First-principles data

Nb diffusion along the coincidence interface of Rh(111) with Al-terminated α-Al2O3(0001), matched at 3:1 surface cells, rotated by 30°, Al2O3 strained by -2.2% and -2.2%; r2SCAN meta-GGA (remark: this method missed its lab check; an idealized interface; the cell's two interfaces act on each other across the thin layer); relative energy of substitutional Nb, referenced to the most stable Nb state there 0.00 eV
niobium diffusion along the CSL heterointerface of Mo(110) and Ti-terminated TiN(111), matched at 14:13 surface cells, rotated by 0.8°, TiN strained by 0.2% and -2.7%; DFT (PBEsol) (remark: the same calculation in r2SCAN missed its lab check; an idealized interface); relative energy of substitutional Nb, referenced to the most stable Nb state there 0.00 eV; relative energy of the substitutional Nb–vacancy pair on Mo sites, referenced to the most stable Nb state there 2.83 eV